Simulation summary

| Crystal | Case | Functional | Electron affinity [eV] |
|---|---|---|---|
| BiSbTe3 | ultrathin sheet | HSE06 | 4.37 |